Calculated properties

a single Co adatom on Cu(111) with Pt in a quarter of its top layer was studied in RPBE (remark: not checked against measurements; the added element's arrangement is assumed), where its adatom migration barrier for hopping in the most favourable direction equals 0.244 eV. isolated Ti(ads) on biaxially strained Al(111) (ε = −1.5%, compressive) was studied in r²SCAN+rVV10 (remark: not checked against measurements), where its adatom migration barrier for hopping in the most favourable direction equals 0.135 eV.